- D019 WCo3, (10-11) surface plane, terminated by 2 Co over WCo: r²SCAN average surface stress (f_xx + f_yy)/2 (positive in tension) 2.7 N/m
- Zr5Ge0.75Pt2.25 [P6_3/mcm], random substitutional alloy: r²SCAN enthalpy of mixing 29.4 meV/atom, symmetric Margules parameter W 0.419 eV per shared site, net spin moment m_s 0.00 μ_B/atom, theoretical density 9.89 g/cm^3, excess volume over the linear Vegard interpolation between end members 0.2 %
- Mg4RhPd [P4/mmm], (100) surface plane, terminated by half a plane of Mg2Rh over Mg2Pd: r²SCAN Mg surface-atom displacement along the outward normal, referenced to the slab center 0.17 Å, Rh surface-atom displacement along the outward normal, referenced to the slab center -0.31 Å
- Al4V2O9 [P-3c1]: r²SCAN+U shortest Al–O bond length 1.86 Å, shortest V–O bond length 1.97 Å
- Sr2Co(BO3)2 [C2/m], (20-1) surface plane, terminated by O over B: r²SCAN+U position of filled surface states above the valence band edge 0.74 eV, average surface stress (f_xx + f_yy)/2 (positive in tension) -0.5 N/m
- YCuTe2 [P3m1], F_Te defect, Wyckoff position 1b at (1/3, 2/3, 0.75), growth conditions that minimize the defect formation energy: r²SCAN+rVV10 with HSE06 band edges E_form at the VBM (q = +1) 1.39 eV, E_form at the VBM (q = 0) 2.49 eV, E_form at the VBM (q = -1) 3.80 eV
- ordered MgSe0.5S0.5 [R-3m], v_S (q = 0) defect, S-rich conditions: r²SCAN defect formation enthalpy ΔH_f 4.81 eV
- monoclinic gallium(III) oxide, Zr_Ga defect: HSE06 total magnetic moment in charge state +1 0 μ_B
- Mg2Ge3O8 [C2/m], v_Mg defect, at the defect's most favorable μ limit: r²SCAN with HSE06 band edges E_form at the VBM (q = -1) 5.85 eV, E_form at the VBM (q = -2) 8.28 eV
- La2Ni2Al [C2/c], (110) surface plane, terminated by half a plane of La over Ni: r²SCAN E_surf 0.96 J m-2
- Zr3Al3C5 [P6_3/mmc], (10-11) surface plane, terminated by Zr over Zr and C: r²SCAN workfunction 3.90 eV
- La3ZnAlS7 [P6_3], N_S defect, Wyckoff position 2b at (1/3, 2/3, 0.78), growth conditions that minimize the defect formation energy: r²SCAN with HSE06 band edges defect formation energy at mid-gap 2.43 eV
- Sm2Ta2O7Cl2 [C2/m], (001) surface plane, terminated by O over SmO2, from the bulk band edges: r²SCAN (remark: 4f levels left out) ionisation energy 7.04 eV
- wurtzite zinc oxide, Cl_O-v_O: r²SCAN (+3/+1) level relative to the valence band maximum 0.26 eV
- TaI2Cl3 [P-1], O_Cl defect, 2i site at (0.1, 0.78, 0.61): r²SCAN+rVV10 with HSE06 band edges acceptor ionization energy (0/-1) 1.14 eV, (0/-1) level's depth below the conduction band minimum 1.31 eV
- gamma′-tetrairon nitride [Pm-3m], (100) surface plane, terminated by 2 Fe over Fe2N: r²SCAN workfunction 4.15 eV